When the band of the bend of OH bonded to Hf and Si (mixed with the Si-O stretch of OH bonded to Si; bend of OH bonded to Si; the higher in wavenumber of 2 such; 2 modes per cell) at the reacting site before the step Hf-O-H* + TiCl4 → Hf-O-TiCl3* + HCl (earlier: HfCl4 binds at O-H and loses Cl as HCl, then H2O replaces the grafted group's Cl with OH, releasing HCl (three times)) on low-cristobalite SiO2(101) (single-silanol coverage: 4.9 nm⁻²) (lateral cell size 1.6 nm²) is calculated with rev-vdW-DF2 (remark: not checked against measurements), the IIR per cell (E ⊥ surface) is 23 km/mol.
We ran PBEsol ΔSCF on r2SCAN geometries on a Ta–C defect pair (TaHf–CO) in m-hafnium oxide (charge -1, on the O site with 4 Hf at 2.14 to 2.25 Å, atom: Hf with 6 O at 2.06 to 2.28 Å and 1 C at 2.17 Å, 2.2 Å from the defect) (remark: such values missed their lab check, which had only other elements; the frozen core may make Hf's shifts 10 to 20% too large) and found that its Hf 4f core-level shift relative to the perfect crystal is -0.88 eV.
We ran r²SCAN on an O atom (bonded to 1 In, 2 Ga and 1 Zn; 3.94 Å from the defect) at an O vacancy holding one H (charge -1; as H on metal; the missing O was bonded to 1 In, 2 Ga and 1 Zn; nearest metals Zn at 2.1 Å, In at 2.2 Å, Ga at 2.2 Å, Ga at 2.8 Å and Zn at 3.1 Å) in amorphous 1:4:1 indium-gallium-zinc oxide (remark: not checked against measurements; a learned potential made the glass; it may ionize in a larger cell; metals trap two of the electrons, and in HSE06 such forms are almost never as stable as charge +1; without the cell's charged background, about 0.2 eV higher per unit of positive charge; with the core hole its sign may differ) and found that its O 1s binding energy shift in the initial-state approximation, relative to the O mean in the pristine film is -0.01 eV and its defect-induced initial-state shift in the O 1s binding energy of the same atom is -0.30 eV.
When CH3NCH2 adsorbed on the Al-terminated NiAl(100) surface is calculated with r2SCAN+rVV10//rev-vdW-DF2 (remark: the same calculation in rev-vdW-DF2 missed its lab check), the energy of adsorption (negative = exothermic) is -2.91 eV and the E_form (ref. CH4(g), NH3(g), H2(g)) is 0.58 eV.
We ran finite-field PBEsol on those unreacted O-H bonds that were held in place (7 per cell) around the step O-H* + ZnEt2 → O-ZnEt* + C2H6 on a-InGaZnO4 (6.9 OH/nm²) (lateral cell size 1.2 nm²) (remark: not checked against measurements; one small patch, and a learned potential made the glass; each bond is taken as a local mode) and found that its combined infrared band strength of their stretches prior to the step, for polarisation normal to the surface is 69 km/mol.
When Ge(111) with top-site H termination (one H per top Ge atom) and 4.8 F per nm² substituted for H (lateral cell area of 1.25 nm²) is calculated with HSE06//r2SCAN+rVV10 (remark: r2SCAN+rVV10 missed its lab check on level shifts), the E_VBM − E_vac for the upper half of the slab is -6.58 eV and the E_CBM − E_vac for the slab's top half is -5.47 eV.
We ran r2SCAN+rVV10//rev-vdW-DF2 on the reaction H2* → 2 H* on Rh(211) precovered with 2.2 (EtCp) per nm² (1.78 nm² cell) (remark: not checked against measurements; it may split as it lands; the search may have missed a lower arrangement of the layer; the slab's lower magnetic state isn't used) and found that its ΔE_rxn (species adsorbed separately) is -1.08 eV.
When the formation of [Fe(C6H4O2)(OH)(H2O)2]⁻ from aqueous [Fe(C6H4O2)(H2O)4] with release of H2O and H⁺ (ligand, in any protonation state: catecholate) is calculated with LC-ωPBE-D3(BJ)/SMD//B3LYP-D4 with no outer waters and a literature proton hydration energy (remark: the same calculation in ωB97M-V/SMD missed its lab check; the method's mean absolute error on like measurements is 4.1 log units), the negative base-10 logarithm of the acid dissociation constant at 25 °C is 11.7.
When the homogeneous gas-phase silylation step BBr3 + SiHCl3 → BBr2SiCl3 + HBr is calculated with ωB97X-D3(BJ), the entropy of reaction at 298 K and 1 bar is -6.9 J/(mol K) and the zero-point energy difference (products minus reactants) is -6.6 kJ mol⁻¹.
We ran r2SCAN on HSE06 geometries on a Cr-for-Hf substitution (CrHf) in ordered Hf0.5Zr0.5O2 [Pc] (polar orthorhombic phase, Hf and Zr in alternate (001) planes, charge 0, spin 1, about C1 symmetry, nucleus: Cr with 6 O at 1.79 to 2.15 Å, part of the defect and with the most spin) and found that its Voronoi atomic spin population ρ is 2.021 electrons.
When a vacancy of O next to interstitial H in hexagonal La2O3 [P-3m1] (charge -3, spin 1, on the O site with 4 La at a mean 2.39 Å, about C3v symmetry, nucleus: La with 6 O at 2.41 to 2.87 Å, 3.71 Å from the atom with the most spin) is calculated with HSE06 (remark: hardly checked against measurements for such a metal; not fully relaxed; the orbital term is left out, and may be large; the isotropic part lacks core polarization), the smallest-magnitude principal value of the HFC tensor A(¹³⁹La) is -84.5 MHz, the intermediate-magnitude principal value of the ¹³⁹La hyperfine tensor is -90.1 MHz and the eigenvalue of the ¹³⁹La hyperfine interaction tensor with the largest absolute value is -90.1 MHz.
When a Zn-for-Ge substitution (ZnGe) in rutile germanium dioxide [P42/mnm] (charge +1, spin 3/2, about C2h symmetry, nucleus: Zn with 6 O at 1.95 to 2.06 Å, part of the defect, 2.06 Å from the atom with the most spin) is calculated with HSE06 (remark: the isotropic part lacks core polarization), the a_iso(⁶⁷Zn) is -28.1 MHz and the ⁶⁷Zn anisotropic hyperfine constant b (A∥ = a + 2b) is -7.43 MHz.